compound, space group, case, theory, result
Cs2LiSb, No. 63, -, PBEsol, median optical transition energy 2.718 eV
HfZr2SiC4, No. 156, -, PBEsol, median optical transition energy 3.087 eV
SiGeO4, No. 82, -, mBJ, median optical transition energy 15.64 eV
tetragonal perovskite SnTiO3, -, -, GW (G₀W₀@HSE06), median optical transition energy 8.055 eV
SnBiSe3, No. 148, -, EV93, median optical transition energy 3.431 eV
NaMg2InSe4, No. 40, -, HSE06, median optical transition energy 6.741 eV
Na2Te2AsPO10, No. 1, -, PBEsol, median optical transition energy 7.395 eV; mixing energy relative to NaTePO5 and NaTeAsO5 in the P-1 structure 4.108 meV per atom
Cs2NiBrCl5, No. 107, "I atom occupying a Cl lattice site (site 1 of 2), 5% I", PBEsol, median optical transition energy 1.662 eV
Sn2MgO3, No. 31, -, AK13, median optical transition energy 5.175 eV
CuAgB2C8N8, No. 216, -, HSE06, median optical transition energy 9.679 eV
Sb4SiS8, No. 216, -, HSE06, median optical transition energy 4.718 eV
SrSnO3, No. 74, -, PBEsol, median optical transition energy 8.291 eV
Cu2ZnZrSe4, No. 121, -, PBEsol, median optical transition energy 3.217 eV
Sn4Hg2Se2STe3, No. 6, -, GW (G₀W₀@r2SCAN), median optical transition energy 2.538 eV
Hg2Be3Se3Te2, Cm, -, HSE06, median optical transition energy 5.360 eV
LaTaN2O, Fmmm, -, MS1, median optical transition energy 4.324 eV